Calculated properties

Crystal & Symmetry & System & Method & Remark & Result \\
\hline
α-cristobalite SiO2(101) with 4.9 single silanols per nm² & - & band of the O-H stretch of OH bonded to Hf (the highest in wavenumber of 3 such; one mode per cell) at the reacting site before the step Hf-O-H* + AlMe3 → Hf-O-AlMe2* + CH4 (earlier: HfCl4 binds at O-H and loses Cl as HCl, then H2O replaces the grafted group's Cl with OH, releasing HCl (three times)), 1.6 nm² cell & rev-vdW-DF2 & not checked against measurements & infrared intensity (per cell, field normal to the surface) 99 km/mol \\
monoclinic HfO$_{2}$ & P2$_{1}$/c & Mg–Cu complex ($\mathrm{Mg_{Hf}}$–$\mathrm{Cu_{i}}$), charge 0, spin 1/2, about C1 symmetry, nucleus: Hf with 7 O at 2.00 to 2.28 Å, 3.77 Å from the atom with the most spin & PBEsol on HSE06 geometries & - & net spin on the atom (in its Voronoi cell) 0.004 electrons \\
a-Ga-Zn-O (cation ratio Ga:Zn = 1:2) & - & Ga atom (bonded to 5 O at 1.81 to 2.21 Å), quenched sample no. 7, free of defects & HSE06 on r2SCAN geometries & such values missed their lab check; a learned potential made the glass & quadrupole coupling C_Q of ⁷¹Ga 25.0 MHz \\
rock salt PbSe & - & Pb-site Ge ($\mathrm{Ge_{Pb}}$) & DD-RSH-CAM & - & distance from the Ge atom to its nearest neighbour, Se (charge 0) 2.62 Å; displacement of the Ge atom from the lattice site (charge 0) 0.31 Å \\
gas-phase dissociative electron attachment e⁻ + AlBr3(PMe3) → AlBr2(PMe3) + Br⁻ & - & - & CCSD(T)//ωB97X-D3(BJ) & not checked against measurements & thermochemical threshold energy at 0 K 1.26 eV \\
alpha-Al$_{2}$O$_{3}$ & R$\bar{3}$c & C–Ge complex ($\mathrm{C_{O}}$–$\mathrm{Ge_{Al}}$), ground-state structure at each charge state q & r²SCAN & not checked against measurements & lowest principal value of the elastic dipole (positive if it expands the crystal) (charge -1, Fermi level at the valence band top) 7.2 eV; middle principal value of the elastic dipole (positive if it expands the crystal) (charge -1, Fermi level at the valence band top) 17.0 eV; highest principal value of the elastic dipole (positive if it expands the crystal) (charge -1, Fermi level at the valence band top) 20.2 eV \\
the reaction SiBrI3* → SiBrI2* + I* on Si-terminated ZrSi2(021) (axes c < a < b) & - & - & optB88-vdW//rev-vdW-DF2 & the same calculation in rev-vdW-DF2 missed its lab check; no saddle, as the path falls straight to the products; the top lies below the separated reactants or products & energy of the proposed path's top relative to the gas-phase reactant -1.07 eV \\
oxygen vacancy near the GeO$_{2}$/Ge(111) interface & - & a-GeO$_{2}$ side, 4.7 Å from interface 1, site with 2 Ge nearest neighbors & HSE & one site in one model; one charge is only metastable; this method missed its lab check; includes rebonding & vertical level above valence band of Ge (charge +1 to 0) 0.84 eV; relaxation energy after the vertical transition (charge +1 to 0) 2.49 eV; mass-weighted displacement ΔQ between the charge states (+1/0) 18.3 amu^½ Å \\
amorphous Si2N2O with 1.7 NH2, 3.4 OH and 3.4 NH per nm² & - & etch step (*NH)2(*O)SiF + HF(g) → (*NH)(*O)SiF2 + *NH2 (HF breaking the Si-N back bond, with a neighbouring group of the surface as the proton's relay), at a site where one Si atom starts bonded to F at 1.59, O at 1.64, N at 1.69, N at 1.71 Å, 1.18 nm² cell & r2SCAN+rVV10 & its edge-sharing tetrahedra may be unusually reactive; one patch of a glass that a learned potential made; one site of one small amorphous model; the surface is metastable, as it has a lower form & zero-point correction to the reaction energy (from the separated reactants to the product) 0.11 eV \\
bilayer of α-In2Se3-type Ga2Te3 (fourfold side down) sliding from AbBcA BcCaB to AbBcA CaAbC stacking & - & stacking sequence read from the bottom up, capital letters denote anions & optB86b-vdW & not checked against measurements; a layer's own planes slip at some shifts, so it may keep its form only by symmetry & lattice constant (fixed at the lone layer's) 4.109 Å \\
gaseous TeMe(NiPr2) & - & name: (diisopropylamido)(methyl)tellurium & ωB97M-V without VV10//ωB97X-D3(BJ) & not checked against measurements & mean static electronic polarizability 20.3 Å³ \\
p(2×2) asymmetric-dimer phase of clean Si$_{0.5}$Ge$_{0.5}$(100) & - & C atom (bonded to 2 F and C, and to Ge of the surface) of intact adsorbed hexafluorobutadiene, θ = 0.82 nm⁻² & HSE06 ΔSCF on r2SCAN+rVV10 geometries & its lab check passed, but had no case like this; one random arrangement of the alloy & core-level C 1s binding energy (from the vacuum level of the adsorbate-free surface, calibrated to one measured line) 293.69 eV \\
a-In-Zn-O (cation ratio In:Zn = 1:1) & - & O atom (bonded to 1 In and 2 Zn; to 2 In and 2 Zn without the defect; 3.00 Å from the defect) at an O vacancy (charge +2; the missing O was bonded to 1 In and 2 Zn; nearest metals Zn at 2.0 Å, Zn at 2.1 Å, In at 2.2 Å, Zn at 3.4 Å and Zn at 3.6 Å) & r²SCAN & such values missed their lab check; a learned potential made the glass & quadrupole coupling C_Q of ¹⁷O 4.03 MHz; field-gradient asymmetry η 0.38 \\
cubic BN & F-43m & Cu on the B site, charge 0, spin 1, about C2v symmetry, nucleus: Cu with 4 N at 1.79 to 1.82 Å, part of the defect and with the most spin & HSE & transition-metal guests' couplings missed their lab check; much of the isotropic part may be the PAW potential's error; the orbital term is left out, and may be large & isotropic ⁶³Cu hyperfine coupling a -203 MHz \\
non-crystalline In–Ga–Zn oxide with [In]:[Ga]:[Zn] = 4:1:1 & - & O atom (bonded to 3 In; 3.03 Å from the defect) at an O vacancy (charge +2; the missing O was bonded to 3 In and 1 Ga; nearest metals Ga at 2.3 Å, In at 2.6 Å, In at 2.6 Å, In at 2.6 Å and Zn at 2.7 Å) & r²SCAN & not checked against measurements; a learned potential made the glass; without the cell's charged background, about 0.2 eV higher per unit of positive charge; with the core hole its sign may differ & initial-state O 1s binding-energy shift (relative to its element's mean in the defect-free film) -0.09 eV; initial-state O 1s binding-energy shift (relative to the same atom without the defect) 0.15 eV \\
GaN(0001):OH/H$_{2}$O (3:1 over the surface Ga atoms) & - & reaction O-H* + AlMe3 → O-AlMe2* + CH4 (first ligand exchange), 1.05 nm² supercell & r2SCAN+rVV10 & the polar slab has an unscreened field & H-C distance at the transition state (a bond that the reaction forms) 1.40 Å; Al-O distance at the transition state (a bond that the reaction forms) 3.26 Å; O-H distance at the transition state (a bond that the reaction breaks) 1.21 Å; Al-C distance at the transition state (a bond that the reaction breaks) 2.13 Å; lower bound on the transition state's imaginary frequency 875 cm-1 \\
gaseous dmap & - & name: 1-dimethylamino-2-propoxyl radical & B2GP-PLYP-D3(BJ)//ωB97X-D3(BJ) & not checked against measurements & adiabatic ionization energy (the cation is rearranged) 4.17 eV \\
a regular O atom near the interface of amorphous SiO2 on rutile SnO2(101) & - & 3.7 Å into the amorphous SiO2 from interface 1, total charge +1, reaction: O-H → H on another O, sought towards the channel's middle & r2SCAN + harmonic transition-state theory & one path at one site in one model; a higher saddle may be missing; the reactants have a lower arrangement; only H's modes are counted; no tunnelling; not checked against measurements & kinetic isotope effect on the forward rate, hydrogen over deuterium (at 125 °C) 1.6; kinetic isotope effect on the forward rate, hydrogen over deuterium (at 400 °C) 1.5 \\
zircon-type HfSiO$_{4}$ & - & Hf-site Zn ($\mathrm{Zn_{Hf}}$), N↑ − N↓ equivalent to 0 μB at q = 0 and 1 μB at q = -1, higher-lying local minimum at q = -1 & r²SCAN & the spin is unsure; one charge is never the lowest (negative U); less sure for a partly filled level; this method missed its lab check & transition level above valence band (0/-1) 0.07 eV; transition level below conduction band (0/-1) 5.92 eV \\
gas-phase reaction HfPh(OMe)3 → Hf(OMe)3 + Ph & - & - & a collision-limit estimate on ωB97M(2)//PBE0-D3(BJ) & not checked against measurements & log10 of an upper bound on the high-pressure rate constant in s⁻¹ (200 °C) -21.2; log10 of an upper bound on the high-pressure rate constant in s⁻¹ (300 °C) -14.1; log10 of an upper bound on the high-pressure rate constant in s⁻¹ (400 °C) -9.1 \\
Hf$_{0.5}$Zr$_{0.5}$O$_{2}$:S in the polar Pca21 orthorhombic phase, 1.56% anion-site substitution & - & cell relaxed to zero stress, single Hf$_{16}$Zr$_{16}$O$_{63}$S SQS, all units switched together via the tetragonal structure & DFT-LDA & the same calculation in r2SCAN+rVV10 missed its lab check; real films switch at far lower fields & intrinsic coercive field from the path's steepest slope (forward) 15.1 MV/cm; intrinsic coercive field from the path's steepest slope (backward) 14.7 MV/cm \\
Si(100)-(2×1), with one H on each dimer atom & - & reaction Si-H* + InEt3 → Si-InEt2* + C2H6 (ligand exchange on a hydrogen-ended surface), 1.18 nm² cell & HSE06-D3(BJ)//r2SCAN+rVV10 with a ωB97M-V cluster correction & not checked against measurements & activation barrier (from the adsorbed state) 1.20 eV; transition-state energy (relative to the separated reactants) 0.42 eV; reverse barrier (from the adsorbed products) 2.14 eV; overall barrier (largest rise from any state to a later one, desorption included) 1.20 eV \\
gas-phase reaction between Ga(C$_{2}$H$_{5}$)$_{3}$ and atomic Br yielding Ga(C$_{2}$H$_{4}$)(C$_{2}$H$_{5}$)$_{2}$ and HBr by abstraction & - & - & PW6B95-D3(BJ)//ωB97X-D3(BJ) & - & reaction enthalpy at 298 K 0.4 kJ/mol \\
amorphous Ga2O3 & - & O atom (bonded to 3 Ga; 2.72 Å from the defect) at an O vacancy holding two H (charge 0; as two H on metals; the missing O was bonded to 3 Ga; nearest metals Ga at 1.8 Å, Ga at 1.9 Å, Ga at 2.0 Å, Ga at 2.8 Å and Ga at 3.2 Å) & r²SCAN & not checked against measurements; a learned potential made the glass; with the core hole its sign may differ & initial-state O 1s binding-energy shift (relative to its element's mean in the defect-free film) -0.61 eV; initial-state O 1s binding-energy shift (relative to the same atom without the defect) -0.01 eV \\
amorphous Si$_{3}$N$_{4}$ bearing 4.3 NH$_{2}$ groups and 4.3 NH groups per square nanometer & - & C atom (in a molecule with no bond to the surface; bonded to 3 H and Si; one of 3 alike) of intact adsorbed SiMe3(NMe2), θ = 0.86 nm⁻² & PBEsol ΔSCF on r2SCAN+rVV10 geometries & its lab check passed, but had no case like this; one small patch, and a learned potential made the glass; the surface is metastable, as it has a lower form & core-level C 1s binding energy (from the vacuum level of the adsorbate-free surface, calibrated to one measured line) 288.92 eV \\
H-terminated GaN(000$\bar{1}$) & - & neutral Sb atom on N's site, θ_H = 0.75 ML, cell area 1.05 nm² & HSE06-D3(BJ)//r2SCAN+rVV10 & r2SCAN+rVV10 missed its lab check; includes a rearrangement of the surface & segregation energy from the fifth atomic layer to the top atomic layer (a covered site) (negative if favourable) -2.33 eV; segregation energy from the fifth atomic layer to the top atomic layer (a threefold site) (negative if favourable) -4.50 eV; segregation energy from the fifth atomic layer to the third atomic layer (negative if favourable) -0.61 eV \\
4H-SiC & P63mc & As on Si's site next to Ti on Si's site, 4H polytype, charge 0, spin 1/2, on the hexagonal site of Si and the quasi-cubic site of Si, about Cs symmetry, nucleus: Si with 4 C at 1.83 to 1.90 Å, 3.11 Å from the atom with the most spin, mean of 2 alike & HSE & rough, as it's sensitive to the k-mesh; the isotropic part lacks core polarization & isotropic ²⁹Si hyperfine coupling a -21.4 MHz; axial ²⁹Si hyperfine coupling b (A∥ = a + 2b) -1.18 MHz \\
amorphous InGaZnO$_{4}$ surface with 6.9 OH groups per nm² & - & band of the O-H stretch of OH bonded to Ga and In (one mode per cell) at the reacting site before the step O-H* + O-HfCl3* → (O)2HfCl2* + HCl (earlier: HfCl4 binds at O-H and loses Cl as HCl), 1.2 nm² surface cell & GGA-PBEsol & one small patch, and a learned potential made the glass & mean length of the stretching bonds 0.975 Å \\
gas-phase reaction WCl5(NMe2) → WCl5 + NMe2 & - & - & a collision-limit estimate on r2SCAN-D4//PBE0-D3(BJ) & not checked against measurements; spin-orbit coupling is treated only roughly & log10 of an upper bound on the high-pressure rate constant in s⁻¹ (300 °C) 0.4 \\
diamond (C) & - & B–C complex ($\mathrm{B_{C}}$–$\mathrm{C_{i}}$), charge 0, C1 but nearly Cs symmetry, local vibrational mode: the 2nd highest of 2, mainly a stretch of C-C & r²SCAN & - & harmonic wavenumber 1533 cm-1; harmonic wavenumber (¹³C in place of ¹²C at the defect's C) 1521 cm-1; harmonic wavenumber (¹³C in place of ¹²C at a C 1.35 Å from the defect's C) 1504 cm-1 \\
adsorbate-free Mo(110) & - & C atom (bonded to 2 H and 2 C) of intact adsorbed Si(nPr)(OMe)3, θ = 0.65 nm⁻² & r2SCAN ΔSCF on r2SCAN+rVV10 geometries & not checked against measurements; at best metastable, as a reacted form is lower; the hole is probably overscreened in this small cell; a charge-transfer final state, so the main line may lie higher & core-level C 1s binding-energy shift (relative to C bonded to 2 H and 2 C in gaseous Si(nPr)(OMe)3, after adding the adsorbate-free surface's work function) 0.68 eV; final-state (screening) part of the C 1s shift (relative to C bonded to 2 H and 2 C in gaseous Si(nPr)(OMe)3, after adding the adsorbate-free surface's work function) -1.27 eV \\
gas-phase abstraction reaction of Nb(CH$_{3}$)$_{3}$Cl$_{2}$ with OH to give Nb(CH$_{2}$)(CH$_{3}$)$_{2}$Cl$_{2}$ and H$_{2}$O & - & - & transition-state theory with Eckart tunneling on ωB97M-V//ωB97X-D3(BJ) & not checked against measurements & log10 of the rate constant in cm³ molecule⁻¹ s⁻¹ (100 °C, high-pressure limit) -12.3; log10 of the rate constant in cm³ molecule⁻¹ s⁻¹ (200 °C, high-pressure limit) -12.2; log10 of the rate constant in cm³ molecule⁻¹ s⁻¹ (300 °C, high-pressure limit) -12.2; log10 of the rate constant in cm³ molecule⁻¹ s⁻¹ (400 °C, high-pressure limit) -12.1 \\